DFT results

According to MS-B86bl, Pd2AuCu4 [Cmcm] has a DOS within ~0.4 eV of EF of 0.346 states/eV per atom.
According to r²SCAN+D3(BJ)-ATM, Ag8Cu8PO11 [C222] (remark: doubtful: the cells may be in different spin or electronic states, so their differences needn't come from the stated change) has a DOS within ~0.4 eV of EF of 0.308 states/eV per atom.